Calculated properties

| Compound | Functional | Nearest-neighbour C_ads–Ir_surf distance [angstrom] | Longest C–C bond in the adsorbed species [angstrom] | C–H bond length in the adsorbate [angstrom] | C–O bond length in the adsorbate [angstrom] |
|---|---|---|---|---|---|
| CCHCCHCO/Ir(111) | rev-vdW-DF2 | 1.97 | 1.51 | 1.10 | 1.21 |